clean W(110) surface after addition of 3.5 F/nm², recoil ejection of F from the surface, outermost F atom with 2 F-W bonds to the surface, recoil along the outward surface normal, 0.85 nm² cell, 0 K by r²SCAN+rVV10 on r²SCAN geometries (remark: the same calculation in r2SCAN missed its lab check on differences between elements' cohesive energies) => E_removal (neutral F to infinite separation, unrelaxed) 5.34 eV
pristine Si0.5Ge0.5(100) in the p(2×2) asymmetric-dimer configuration, recoil ejection of Ge from the surface, kick along the outward normal to the Ge atom, which has 2 Ge-Ge and 1 Ge-Si bonds to the surface and is outermost, 1.22 nm² cell at 0 K by HSE06 on r²SCAN geometries (remark: not checked against measurements) => E_removal (neutral Ge to infinite separation, unrelaxed) 5.56 eV
F-modified Si(100) (1.7 F atoms/nm² added to the clean p(2×2) buckled-dimer surface), recoil ejection of F from the surface, outward normal impulse on an outermost fluorine atom bound to 1 surface silicon atom, 1.18 nm² simulation cell at 0 K by r²SCAN+rVV10 on r²SCAN geometries (remark: the same calculation in r2SCAN missed its lab check on differences between elements' cohesive energies) => E_removal (neutral F to infinite separation, unrelaxed) 5.78 eV
rearranged form of bare β-Si3N4(0001), recoil ejection of N from the surface, kick 25° from the outward normal at a random open azimuth to the N atom, which has 2 N-Si bonds to the surface and is outermost, 1.50 nm² cell at 0 K by r²SCAN+rVV10 on r²SCAN geometries (remark: not checked against measurements) => E_removal (neutral N to infinite separation, unrelaxed) 7.54 eV
Ge(100)-2×1 fully covered by Cl-Ge-Ge-Cl dimers, recoil ejection of GeCl from the surface, GeCl group with 3 Ge–Ge bonds to the solid and its Ge at 2.03 Å below the outermost atom, launched as a whole along the outward normal, 1.28 nm² surface cell, T = 0 K by HSE06 on r²SCAN geometries (remark: the same calculation in r2SCAN missed its lab check on differences between elements' cohesive energies) => frozen-fragment dissociation energy for loss of neutral GeCl 4.87 eV
fluorinated monoclinic HfO2(001), with 7.6 bridging F per nm², recoil ejection of O from the surface, oxygen at a depth of 0.21 Å from the slab's highest atom, attached through 2 O–Hf bonds, recoiling perpendicularly outward, 0 K, 1.06 nm² cell by DFT-r2SCAN (remark: not checked against measurements) => E_removal (neutral O to infinite separation, unrelaxed) 9.79 eV
initially bare Cu(111), then modified (added F: 1.5 per nm²), recoil ejection of Cu from the surface, kick along the outward normal to the Cu atom, which has 9 Cu-Cu and 1 Cu-F bonds to the surface and lies 1.40 Å below the highest atom, 0.66 nm² cell at 0 K by DFT-r2SCAN (remark: this method missed its lab check on differences between elements' cohesive energies) => E_removal (neutral Cu to infinite separation, unrelaxed) 4.58 eV
α-quartz SiO2(0001) with 9.7 geminal silanols per nm², recoil ejection of O from the surface, oxygen at a depth of 1.51 Å from the slab's highest atom, attached through 2 O–Si bonds, recoiling perpendicularly outward, 0 K, 1.44 nm² cell by PBEsol on r²SCAN geometries (remark: not checked against measurements) => E_removal (neutral O to infinite separation, unrelaxed) 9.73 eV
bare 4H-SiC(11-20), recoil ejection of C from the surface, outermost C atom with 3 C-Si bonds to the surface, recoil along the outward surface normal, 1.07 nm² cell, 0 K by RPBE on r²SCAN geometries (remark: not checked against measurements) => E_removal (neutral C to infinite separation, unrelaxed) 8.66 eV